Simulation summary

Cu_Al at the RhAl(110)/α-quartz SiO2(0001) coincidence interface with O-terminated SiO2, solute on an Al site, 3.2 Å from the interface, 1.25 nm²/solute, 10:6 matched surface cells, rotated 0°, SiO2 strained by 0.9%/-1.1% | r2SCAN (remark: not checked against measurements; an idealized interface, with no sites tried inside the SiO2; the partner has distorted) | solute binding energy relative to a substitutional site in bulk RhAl, negative if bound 0.94 eV